DFT results

intermetallic Ti6AgBi2 (P-62m) | DFT (r2SCAN) | K_0: 105 GPa
CoNi2Cu2 (P-3m1) | DFT (r2SCAN) | K_0: 196 GPa